{"compound": "AlB2-type ZrB2", "space_group": "P6/mmm", "system": "electron transport", "method": "r2SCAN + spin-orbit coupling", "remark": "The undoped crystal's own electrons and holes change the coefficient by 10 μV/K or more up to 10²¹ per cm³ at 300 K, up to 10²¹ at 600 K and up to 10²¹ at 900 K, and the second set's often at heavier doping and lower temperature too. Those values hang on the overlap, and on giving electrons and holes the same relaxation time. r2SCAN can close a real gap. HSE06 gives these bands no gap", "thermopower S with 1e+18 carriers/cm³ at 300 K [μV K⁻¹]": -11, "thermopower S with 1e+19 carriers/cm³ at 300 K [μV K⁻¹]": -11, "thermopower S with 1e+20 carriers/cm³ at 300 K [μV K⁻¹]": -11, "thermopower S with 1e+21 carriers/cm³ at 300 K [μV K⁻¹]": -10}